Bi1 K2 S4 Y1 (P2/m) by GW (G0W0 from r²SCAN) => theoretical smallest valence-to-conduction band gap at the same k-point 3.383 eV
Ag1 Cl3 Mg1 (R-3), (0001) in-plane biaxial strain of +3% by r²SCAN+D3(BJ)-ATM (remark: doubtful: the cell's symmetry or starting geometry may have kept it from a lower structure) => theoretical smallest valence-to-conduction band gap at the same k-point 3.810 eV
Bi3O4Br (P4/mmm) by HSE06 => theoretical smallest valence-to-conduction band gap at the same k-point 2.633 eV
wurtzite AlN (P63mc), -1.2% biaxial strain in the (10-10) plane by HSE06 => theoretical smallest valence-to-conduction band gap at the same k-point 5.726 eV [lab value: unstrained AlN (wurtzite, P63mc): band gap 6.2 eV (298 K)]